## a-Al2O3 slab with 7.2 surface OH per nm², Mo(CO)6 adsorbed on a full inhibitor layer of butyltrihydroxysilane (bound by Si(nBu)(OH)3 + OH* → SiC4H11O3* + H2O; 3.6 per nm²), A = 1.11 nm² per cell
r2SCAN+rVV10 results
remark: one patch of a glass that a learned potential made; the reference layer relaxed to a lower form; the slab has a lower form
shortest distance from the molecule's O to an inhibitor's H: 2.55 Å
elevation of the precursor's Mo above the highest non-hydrogen atom of the undisturbed layer: 1.1 Å
net molecular charge in the adsorbed state (Bader partitioning): -0.02 e

## bare Ru(0001), tricarbonyl(trimethylenemethane)ruthenium adsorbed on a full inhibitor layer of (dimethylamino)dimethyl(octyl)silane (bound by SiMe2(nOct)(NMe2) → SiC12H28N* + ½ H2; 1.9 per nm²), 1.57 nm² cell
r2SCAN+rVV10 results
remark: it binds more strongly between the inhibitors
shortest distance from the molecule's O to an inhibitor's H: 2.47 Å
elevation of the precursor's Ru above the highest non-hydrogen atom of the undisturbed layer: -5.1 Å
net molecular charge in the adsorbed state (Bader partitioning): -0.10 e

## clean (100) surface of TiN, RuO4 adsorbed on a full inhibitor layer of 1-hexyne (bound by BuCCH → C6H9* + ½ H2; 5.6 per nm²), less one molecule per cell,, A = 1.78 nm² per cell
r2SCAN+rVV10 results
remark: its electronic state is in doubt; the adsorbed precursor is ionized, so this holds only at about one per cell
shortest distance from the molecule's O to an inhibitor's H: 2.48 Å
elevation of the precursor's Ru above the highest non-hydrogen atom of the undisturbed layer: 0.2 Å
net molecular charge in the adsorbed state (Bader partitioning): -0.52 e

## bare (111) face of copper, bis(acetylacetonato)dicarbonylruthenium adsorbed on a full inhibitor layer of butanethiol (bound by BuSH → C4H9S* + ½ H2; 6.1 per nm²), A = 1.48 nm² per cell
r2SCAN+rVV10 results
shortest distance from the molecule's O to an inhibitor's H: 2.58 Å
elevation of the precursor's Ru above the highest non-hydrogen atom of the undisturbed layer: 4.2 Å
net molecular charge in the adsorbed state (Bader partitioning): 0.00 e